formula & system & method & remark & quadrupole coupling eQVzz/h of ⁶⁹Ga [MHz] & net spin on the atom (in its Voronoi cell) [electrons] \\
\hline
wurtzite GaN & defect pair of an interstitial beryllium atom and nitrogen-site phosphorus, charge +1, spin 1/2, about Cs symmetry, nucleus: Ga with 4 N at 1.94 to 2.09 Å and 1 Be at 2.40 Å, 2.4 Å from the atom with the most spin, mean of 2 alike & r²SCAN on HSE06 geometries & this charge is never the stable one & 29.7 & 0.046 \\
beta-Ga$_2$O$_3$ & defect pair of oxygen-site nitrogen and gallium-site iron, charge +1, spin 5/2, on the Ga site with 6 O at a mean 2.00 Å and the O site with 3 Ga at a mean 1.87 Å, about Cs symmetry, nucleus: Ga with 4 O at 1.83 to 1.86 Å, 3.34 Å from the atom with the most spin, mean of 2 alike & r²SCAN on HSE06 geometries & - & 15.4 & 0.007 \\